Simulation summary

[M08-SO] ZrTiS4 (P2/m): theoretical bandgap = 3.5 eV
[DFT (r2SCAN)] Cu4CdHgSn2Te8 (Amm2): longest Cu–neighbour distance in the first coordination sphere = 2.590 Å
[PET-OMAD-S (machine-learned potential)] Pd3Hf (Pm-3m): vL (polycrystal) = 4.718 km/s, polycrystalline shear wave velocity = 2.609 km/s, θD^el = 347.4 K
[DFT-LDA] Ba2NbMoO6 (Fm-3m), at a pressure of 5 GPa (remark: not the ground state): magnetic moment per atom = 0.0 Bohr magnetons per atom
[SevenNet-l3i5 (machine-learned potential)] In3Al2P4Sb (R3m): compression modulus = 62 GPa
[DFT (PBEsol)] Zr2Ti4TaMoGe4 (I4mm): cell volume per atom = 16 Å^3/atom
[rMS-RPBEl] NaAu3MnTe4 (P-43m): magnetic moment per atom = 0.3 Bohr magnetons per atom
[mBEEF] TiRh (P4/mmm), +1.5% shear strain between [100] and [001]: electronic DOS in a window of about ±0.2 eV centered on the Fermi energy = 1.084 states/eV per atom, avg. Fermi velocity vF = 3.713 10⁵ m/s, ΔE vs. the undeformed cell = 0.435 meV atom⁻¹, σ_shear = 0.716 GPa
[r2SCAN+D3(BJ)] Mo2SnSe6 (Cm), (001) in-plane biaxial strain of -1.6%: cell volume per atom = 22 Å^3/atom
[TASK] Rb2LiAlH6 (Fm-3m): mh* (harmonic average over directions) = 0.834 mₑ, median optical transition energy = 9.576 eV
[DFT (PBEsol)] Ir3Fe3Pd (Cmcm), at 3 GPa: magnetic moment per atom = 0.0 Bohr magnetons per atom
[EAM (force field)] Ag2Cu7 (Immm): compression modulus = 120 GPa
[PET-OMAD-S (machine-learned potential)] Sn8Ge3Pb5 (Pm): lowest optical phonon frequency at Γ (imaginary shown as negative) = 19.11 cm-1
[vdW-DF3-opt1] hexagonal Ti3Sn (remark: doubtful: it includes the strain energy of another functional's geometry): formation energy from the elements = -0.3 eV per atom
[DFT (PBEsol)] CoAu2Ni2 (I4mm), in the CoPd2Ni2 lattice: electronic DOS in a window of about ±0.2 eV centered on the Fermi energy = 0.958 states/eV per atom, near-EF spin polarization = -57.21 %, maximum site-projected spin moment = 1.714 μ_B
[MS0] Zr3IrCoNiAl3 (P-6): theoretical bandgap = 0.0 eV
[DFT (r2SCAN)] cubic double perovskite Ba2YNbO6, (001) in-plane biaxial strain of +1.6%: ΔE vs. the undeformed cell = 7.083 meV atom⁻¹, average in-plane normal stress (+ tensile, − compressive) = 4.834 GPa
[DFT-LDA] Ga4SeS3 (Cm): mh* (harmonic average over directions) = 0.309 mₑ
[DFT-LDA] U2N2Te (I4/mmm), +5.4% shear, axes [100] and [001]: electronic DOS in a window of about ±0.2 eV centered on the Fermi energy = 1.693 states/eV per atom, near-EF spin polarization = 94.00 %, maximum site-projected spin moment = 1.447 μ_B
[DFT (r2SCAN)] orthorhombic perovskite YGaO3: theoretical smallest valence-to-conduction band gap at the same k-point = 4.731 eV
[PBEsol+SOC] TiCo (Pm-3m): magnetic moment per atom = 0.3 Bohr magnetons per atom
[hybrid DFT (HSE06)] Mn5CoNi (R3m), -2% biaxial strain in the (0001) plane: cell volume per atom = 10 Å^3/atom
[CHGNet 0.3.0+D3(BJ) (machine-learned potential)] TiSHCl (R3m), -1.6% biaxial strain in the (0001) plane: ΔE vs. the undeformed cell = 4.085 meV atom⁻¹, average in-plane normal stress (+ tensile, − compressive) = -2.775 GPa
[DFT (r2SCAN)] Hf6WSi (Pm-3): electronic DOS in a window of about ±0.2 eV centered on the Fermi energy = 1.541 states/eV per atom